First-principles data

formula & space group & method & formation energy of a 5 nm nanoparticle (slabs relaxed with an MLIP only) [eV/atom] \\
\hline
tetragonal GdNpO$_{4}$ & P4/mmm, No. 123 & r2SCAN, with faces that PET-OMat relaxed and DFT didn't & -3.492 \\